Calculated properties

r²SCAN predicts that Fe₄Zr₃Si₄ (space group Immm) has a density ρ of 6.24 g/cm^3, an energy relative to competing phases of 19 meV/atom, an atomization energy per atom of 5.57 eV atom⁻¹ and a DOS at the Fermi level of 0.48 per eV per atom.